- GeSb₂Te₄ [R3m], two-dimensional structure, 2 layers: r2SCAN (remark: doubtful) IP 4.18 eV
- (010)-oriented Ga₃InN₄ surface [Cm], 6.6 Å film: PBE IP 5.63 eV
- (101̄0)-oriented HgZnSe₂ surface [P6₃mc], 3.6 Å film: HSE06 IP 5.85 eV
- 4H-SnSe₂ [P6₃mc], two-dimensional structure, 1 layer: PBE+D3(BJ) IP 5.96 eV